compound, symmetry, case, theory, result
AlIn₃PAs₃, R3m, ε_biax = -0.75% in the (0001) plane, LDA, "hole mass (harmonic mean over directions) 0.066 m_e; energy relative to the unstrained cell 1.279 meV/atom; mean in-plane stress, positive in tension -1.051 GPa"
Ti₂ZrPb₃O₉, Cmmm, -, MACE-MPA-0 (machine-learned potential), volume 13.4 Å³ per atom